At the r2SCAN level, VFeSb [F-43m, #216] (uniaxial strain ε = +1.5% along [001]) shows a cell volume per atom of 16 A^3/atom.
According to r2SCAN, La3Zn2 [Immm] has a density of 6.437 g cm⁻³, a ⟨d_NN⟩ of 2.999 Å, a cell length a of 5.028 Å, a lattice constant b of 7.054 Å, a c lattice constant of 7.965 Å and an average of the 9 shortest interatomic distances from the Zn site of 3.207 Å.
According to PBEsol, LiAgO2 [C2/c, #15] has a calculated E_g (direct) of 1.412 eV.
According to MACE-MPA-0 (machine-learned potential), La2ZnSi [Fm-3m, #225] has an incompressibility of 53 GPa.